Calculated properties

At the hybrid DFT (HSE06) level, an O vacancy near the interface of amorphous ZrO2 on amorphous Al2O3 (0.6 Å into the amorphous ZrO2 from interface 2, at a site bonded to 1 Al + 3 Zr) (remark: one site in one model; a metastable level; a nearby site is lower; a lower state of another sort isn't counted; a lower structure may be missing; this method missed its lab check; includes rebonding) shows a vertical charge transition level above the VBM of amorphous ZrO2 (charge +2 → +1) of 4.91 eV, an ionic relaxation energy in charge state +1 after a vertical transition from charge state +2 of 1.36 eV, a vertical charge transition level above the VBM of amorphous ZrO2 (charge +1 → +2) of 1.90 eV, an ionic relaxation energy in charge state +2 after a vertical transition from charge state +1 of 1.65 eV and a 1D configuration coordinate offset ΔQ, charge states +2/+1 of 11.9 amu^½ Å.